DFT results

fluorine substituting for oxygen in amorphous indium gallium oxide with In:Ga = 1:1, O site originally coordinated by Ga (2.02 Å) and three In (2.09, 2.17 and 2.33 Å) by r2SCAN meta-GGA (remark: a learned potential made the glass; not checked against measurements; one site in one model) -> O vacancy filling energy relative to ½F2 (q = 0 empty, q = +1 filled, EF at the CBM, negative if exothermic) -4.04 eV, O vacancy filling energy relative to ½F2 (q = +2 empty, q = +1 filled, EF at the CBM, negative if exothermic) -5.12 eV
one F atom replacing one O atom in a-InGaZnO4 cooled at a rate of 270 K ps⁻¹, O site, original bond lengths Ga–O 1.90 Å, Zn–O 1.98 and 2.05 Å, In–O 2.19 Å by DD-PBE0 (remark: a learned potential made the glass; not checked against measurements; one site in one model) -> O vacancy filling energy relative to ½F2 (q = 0 empty, q = +1 filled, EF at the CBM, negative if exothermic) -4.65 eV, O vacancy filling energy relative to ½F2 (q = +2 empty, q = +1 filled, EF at the CBM, negative if exothermic) -4.48 eV
fluorine substituting for oxygen in amorphous gallium zinc oxide with Ga:Zn = 1:5, on O site, pre-defect bond distances to Ga/Zn/Zn = 1.80/1.89/1.98 Å by HSE06 (relaxed in HSE06) (remark: a learned potential made the glass; not checked against measurements; one site in one model) -> O vacancy filling energy relative to ½F2 (q = 0 empty, q = +1 filled, EF at the CBM, negative if exothermic) -4.12 eV, O vacancy filling energy relative to ½F2 (q = +2 empty, q = +1 filled, EF at the CBM, negative if exothermic) -5.04 eV
chlorine substituting for oxygen in amorphous indium zinc oxide with In:Zn = 5:1, at an O site originally bonded to Zn at 2.04 Å, In at 2.27 Å, In at 2.32 Å, In at 2.43 Å, In at 2.53 Å by DD-PBE0 (remark: a learned potential made the glass; not checked against measurements; one site in one model) -> O vacancy filling energy relative to ½Cl2 (q = +2 empty, q = +1 filled, EF at the CBM, negative if exothermic) -1.67 eV
N on O's site in amorphous In-Ga oxide (In:Ga = 2:1), at an O site originally bonded to Ga at 1.92 Å, Ga at 1.93 Å, In at 2.12 Å, In at 2.17 Å by HSE06 (relaxed in HSE06) (remark: a learned potential made the glass; not checked against measurements, and a related check on crystals missed; one site in one model) -> O vacancy filling energy relative to ½N2 (q = 0 empty, q = -1 filled, EF at the CBM, negative if exothermic) -0.19 eV, O vacancy filling energy relative to ½N2 (q = +2 empty, q = -1 filled, EF at the CBM, negative if exothermic) 0.23 eV
nitrogen substituting for oxygen in amorphous indium zinc oxide with In:Zn = 1:2, on O site, pre-defect bond distances to Zn/In/In = 1.88/2.03/2.05 Å by HISS (remark: a learned potential made the glass; not checked against measurements, and a related check on crystals missed; one site in one model) -> O vacancy filling energy relative to ½N2 (q = 0 empty, q = -1 filled, EF at the CBM, negative if exothermic) 0.55 eV, O vacancy filling energy relative to ½N2 (q = +2 empty, q = -1 filled, EF at the CBM, negative if exothermic) -1.11 eV
N_O defect in amorphous Ga2O3, at an O site with original Ga–O bond lengths of 1.79, 1.86 and 1.98 Å by r2SCAN meta-GGA (remark: a learned potential made the glass; not checked against measurements, and a related check on crystals missed; one site in one model) -> O vacancy filling energy relative to ½N2 (q = 0 empty, q = -1 filled, EF at the CBM, negative if exothermic) 0.04 eV, O vacancy filling energy relative to ½N2 (q = +2 empty, q = -1 filled, EF at the CBM, negative if exothermic) -2.22 eV
O-site F dopant in amorphous InGaZnO (In/Ga/Zn = 5/1/6), on O site, pre-defect bond distances to Ga/In/In = 1.84/2.06/2.16 Å by r2SCAN meta-GGA (remark: a learned potential made the glass; not checked against measurements; one site in one model; includes a lasting rearrangement of the glass) -> O vacancy filling energy relative to ½F2 (q = 0 empty, q = +1 filled, EF at the CBM, negative if exothermic) -4.00 eV, O vacancy filling energy relative to ½F2 (q = +2 empty, q = +1 filled, EF at the CBM, negative if exothermic) -4.21 eV
O-site F dopant in amorphous InGaZnO (In/Ga/Zn = 1/2/1), avg. over sites by HSE06 (relaxed in HSE06) (remark: a learned potential made the glass; not checked against measurements; the sites that gave a value needn't be typical) -> O vacancy filling energy relative to ½F2 (q = 0 empty, q = +1 filled, EF at the CBM, negative if exothermic) -4.27 eV, O vacancy filling energy relative to ½F2 (q = +2 empty, q = +1 filled, EF at the CBM, negative if exothermic) -4.68 eV
chlorine substituting for oxygen in amorphous indium zinc oxide with In:Zn = 1:3, O site, d(O–Zn) = 1.97, 1.99, 2.06 Å and d(O–In) = 2.22 Å in the defect-free cell by DD-PBE0 (remark: a learned potential made the glass; not checked against measurements; one site in one model) -> O vacancy filling energy relative to ½Cl2 (q = 0 empty, q = +1 filled, EF at the CBM, negative if exothermic) -2.44 eV, O vacancy filling energy relative to ½Cl2 (q = +2 empty, q = +1 filled, EF at the CBM, negative if exothermic) -2.58 eV
O-site F dopant in amorphous InGaZnO (In/Ga/Zn = 2/1/3), at the oxygen site bound to zinc at 1.85 and 2.10 Å and to indium at 2.15 Å before defect formation by HISS (remark: a learned potential made the glass; not checked against measurements; one site in one model) -> O vacancy filling energy relative to ½F2 (q = 0 empty, q = +1 filled, EF at the CBM, negative if exothermic) -4.54 eV, O vacancy filling energy relative to ½F2 (q = +2 empty, q = +1 filled, EF at the CBM, negative if exothermic) -4.99 eV
fluorine substituting for oxygen in amorphous indium zinc oxide with In:Zn = 2:1, O site, d(O–In) = 2.09, 2.22, 2.25 Å and d(O–Zn) = 2.47 Å in the defect-free cell by r2SCAN meta-GGA (remark: a learned potential made the glass; not checked against measurements; one site in one model; includes a lasting rearrangement of the glass) -> O vacancy filling energy relative to ½F2 (q = 0 empty, q = +1 filled, EF at the CBM, negative if exothermic) -4.91 eV, O vacancy filling energy relative to ½F2 (q = +2 empty, q = +1 filled, EF at the CBM, negative if exothermic) -3.08 eV
O-site F dopant in amorphous InGaZnO (In/Ga/Zn = 2/1/1), at the oxygen site bound to gallium at 1.86 and 1.90 Å and to indium at 2.05 Å before defect formation by HISS (remark: a learned potential made the glass; not checked against measurements; one site in one model) -> O vacancy filling energy relative to ½F2 (q = 0 empty, q = +1 filled, EF at the CBM, negative if exothermic) -4.28 eV, O vacancy filling energy relative to ½F2 (q = +2 empty, q = +1 filled, EF at the CBM, negative if exothermic) -5.02 eV
chlorine substituting for oxygen in amorphous indium gallium oxide with In:Ga = 1:5, at the oxygen site bound to gallium at 1.85 and 1.86 Å and to indium at 2.18 Å before defect formation by DD-PBE0 (remark: a learned potential made the glass; not checked against measurements; one site in one model) -> O vacancy filling energy relative to ½Cl2 (q = 0 empty, q = +1 filled, EF at the CBM, negative if exothermic) -0.86 eV, O vacancy filling energy relative to ½Cl2 (q = +2 empty, q = +1 filled, EF at the CBM, negative if exothermic) -3.63 eV
Cl on O's site in amorphous In-Ga-Zn oxide (In:Ga:Zn = 4:1:1), at an O site originally bonded to Ga at 2.07 Å, In at 2.18 Å, In at 2.19 Å, In at 2.20 Å by DD-PBE0 (remark: a learned potential made the glass; not checked against measurements; one site in one model) -> O vacancy filling energy relative to ½Cl2 (q = +2 empty, q = +1 filled, EF at the CBM, negative if exothermic) -0.67 eV
chlorine substituting for oxygen in amorphous gallium zinc oxide with Ga:Zn = 2:1, at an O site with original Ga–O bond lengths of 1.87, 1.90 and 1.94 Å by HISS (remark: a learned potential made the glass; not checked against measurements; one site in one model) -> O vacancy filling energy relative to ½Cl2 (q = 0 empty, q = +1 filled, EF at the CBM, negative if exothermic) -1.34 eV, O vacancy filling energy relative to ½Cl2 (q = +2 empty, q = +1 filled, EF at the CBM, negative if exothermic) -3.37 eV